bare (001)-oriented monoclinic HfO$_2$ surface, ordered monolayer of the carboxylic acid C3H6O2 (R-COOH → RCOO* + H*, R = ethyl, H* on a surface anion), 2.53 molecules/nm², 2 per cell / optB88-vdW on rev-vdW-DF2 geometries (remark: not checked against measurements; includes a rearrangement of the surface) / energy of reaction per attached molecule starting from the unfunctionalised substrate and the gas (negative if downhill): -2.93 eV
bare (0001)-oriented α-Al$_2$O$_3$ substrate, ordered monolayer of the carboxylic acid C13H23F3O2 (R-COOH → RCOO* + H*, R = 12,12,12-trifluorododecyl, H* on a surface anion), 2.56 molecules/nm², 1 per cell / BEEF-vdW on rev-vdW-DF2 geometries (remark: not checked against measurements) / energy of reaction per attached molecule starting from the unfunctionalised substrate and the gas (negative if downhill): -3.00 eV
bare (001)-oriented monoclinic WO$_3$ surface, ordered monolayer of the thiol C8H18S (R-SH → RS* + H*, R = octyl, H* on a surface anion), 1.84 molecules/nm², 1 per cell / rev-vdW-DF2 (remark: not checked against measurements; protons moved, so the layer isn't quite the equation's product) / energy of reaction per attached molecule starting from the unfunctionalised substrate and the gas (negative if downhill): -1.47 eV / grafting energy per unit area from the vapour onto the ungrafted surface (negative = favourable): -2.7 eV/nm²
bare Mo(110) substrate, ordered monolayer of the alkyne C10H18 (R-C≡CH → RCC* + ½ H2, R = octyl), 4.77 molecules/nm², 1 per cell / rev-vdW-DF2 (remark: not checked against measurements) / energy of reaction per attached molecule starting from the unfunctionalised substrate and the gas (negative if downhill): -3.96 eV / grafting energy per unit area from the vapour onto the ungrafted surface (negative = favourable): -18.9 eV/nm² / φ (uncoated substrate): 4.83 eV